r²SCAN gives CaCrTeO6 in #163 a volumetric mass density of 4.65 g cm⁻³, an energy relative to competing phases of 17 meV per atom and a cohesive energy (E_coh) of 4.81 eV per atom.
a learned potential, on a structure that the potential relaxed and DFT didn't predicts that Ba5Bi5O13 in P4/m has a MLIP-relaxed volume (no DFT relaxation) of 17.31 Å3/atom, a formation energy from a machine-learning potential on its own relaxed structure without DFT relaxation of -2.044 eV per atom and a MLIP energy above competing phases (MLIP-relaxed structure, no DFT relaxation) of 35 meV per atom.